Calculated properties

ωB97M-V/SMD//B3LYP-D4 predicts that the aqueous cleavage of the V-O bond of VO(OH)2-OVO(OH)2 (a cluster model of V2O5) by HF (3 further explicit waters, etchant at 1 mol/L, a path on which the metal first binds the new group) (remark: this method missed its lab check; the metal has fewer neighbors than in many solids, so may react far more easily than its film; the metal may hold too few waters; ωB97M-V's barriers on metals are below measured ones; forms with a further bridge, which can be much lower, were left out) has an effective activation Gibbs energy at 25 °C (maximum rise above the lowest preceding minimum, reactants included) of 43.8 kJ/mol and a log10 of the Eyring rate constant per bond (s⁻¹) at 25 °C and 1 M etchant of 5.1.
RPBE predicts that V_Ta-mediated Pd_Ta diffusion in WC-type TaN (path: the lowest for long-range travel within one plane) (remark: not checked against measurements) has a migration barrier E_m of 2.57 eV.
PBE0-D3(BJ)//ωB97X-D3(BJ) gives the gas-phase ligand exchange Ir(EtCp)(cod) + AlCl3 → Ir(cod)Cl + Al(EtCp)Cl2 (cod: 1,5-cyclooctadiene) (remark: not checked against measurements) an enthalpy change of the reaction at 298 K of 145.8 kJ/mol.
r2SCAN gives Mg and Zr co-doped wurtzite AlN (8.33% and 8.33% of cation sites, respectively) ((0001) thin film, in-plane biaxial strain +1%, one Al40Mg4Zr4N48 quasirandom supercell, homogeneous ferroelectric switching along the path through the planar h-BN-like configuration) (remark: not checked against measurements) a ferroelectric switching barrier of 263.2 meV per formula unit, an E_reversed − E_initial (dopants fixed in place) of 2.1 meV per formula unit and a P_s = ΔP/2 along the c axis of 118.3 μC/cm².
PBEsol on rescaled r²SCAN geometries predicts that a free-standing 3.22 nm thick (010) film of ZrSi2 (space group Cmcm) (21 atomic layers, both faces Si-terminated and cut 2.14 Å above the next Zr layer, 300 K, current along [001]) (remark: not checked against measurements) has a ballistic conductance per unit width of 16.5 G₀/nm, a G_ballistic/A of 0.400 ×10¹⁵ S/m², a ballistic conductance per unit area normalised by its bulk value of 1.06 and a conductivity ratio σ/σ_bulk assuming equal, constant relaxation times of 0.913.
RPBE//rev-vdW-DF2 gives the reaction Rh(hfac)(CO)2* → Rh(hfac)(CO)* + CO* on Rh(111) precovered with 7.6 H per nm² (1.57 nm² cell, hfac: hexafluoroacetylacetonate) (remark: the barrier may be too high, as the path starts above the reactants' lowest state) a forward barrier E_a,fwd, referenced to the adsorbed reactant of 0.38 eV, a TS energy vs. gas-phase reactant of 0.40 eV and a change in apparent activation energy relative to the clean surface, both measured from the gas phase of 0.54 eV.
LDA on r²SCAN+rVV10 geometries predicts that a free-standing (0001) film of 6 cation layers cut from hexagonal (P-3m1) La2O3 (indexed on a 3.9 × 3.9 × 6.1 Å cell, 2×2 cell, bare, doped with 1 Si for La and 1 N for O per 53 Å² cell, dopants in the second cation layer) (remark: not checked against measurements) has a solution energy (taking up α-cristobalite and NH3 and giving off hexagonal La2O3 and H2O) of 3.277 eV per Si and an E_vac offset change vs. undoped film (dopant-side face − far face) of 0.36 eV.
r²SCAN+rVV10 predicts that α-quartz SiO2(10-10) with 7.6 vicinal silanols per nm², after replacing 2.3 OH per nm² by F (surface unit cell of 1.31 nm²) has a Q_Bader (mean, before modification) of surface Si that ends up bonded to 1 added F of 3.35 e, a mean net atomic charge (Bader) after modification, surface Si with 1 added F neighbours of 3.37 e, a mean d(Si–O) of intact back bonds, pre-modification, surface Si receiving 1 added F of 1.617 angstrom and a final mean length of surviving Si–O back bonds at surface Si coordinated by 1 added F of 1.608 angstrom.
r2SCAN gives N on C's site near the interface of nitrided SiO2 on the polar faces of 4H-SiC (nitrided SiO2/4H-SiC interface 1 (Si face, (0001)), 1.4 Å into the 4H-SiC) (remark: one site in one model; shallow levels aren't counted) a stable net charge throughout the forbidden gap of the 4H polytype of SiC of 1 e.
r²SCAN on r²SCAN+rVV10 geometries gives reacted B2H6 (rearranged) on clean MgO(100) slab (at a coverage of 0.71/nm²) (remark: other products may be lower) an adsorption-induced vacuum level shift ΔE_vac (relative to the surface without adsorbate) of 0.69 eV.
HSE06 ΔSCF on r²SCAN+rVV10 geometries gives a surface Al atom (bonded to 3 N, and to F of the adsorbate; level with the adsorbate-free surface's top heavy atom; one of 2 alike) beside reacted XeF2 (split into Xe (on Al) and 2 × F (on Al)) on bare AlN(10-10) (coverage 1.08 per nm²) (remark: its lab check passed, but had no case like this; its calibration, in a metal, may not carry over; other products may be lower; less sure, as electrons probably drifted into a level that the hole pulls down) an Al 2p3/2 binding energy (referenced to the vacuum level of the adsorbate-free surface, calibrated to one measured line) of 78.07 eV.
G0W0@ωB97X-D3(BJ)//ωB97X-D3(BJ) gives gaseous ZnMe2 (name: dimethylzinc) a binding energy of occupied level 1, counted from the highest, with levels of like energy grouped of 9.5 eV.